{"compound": "MgCl2", "system": "nanosheet, +1% biaxial strain in its plane", "method": "GGA-PBEsol", "remark": "without LO-TO splitting", "top optical phonon [cm-1]": 387}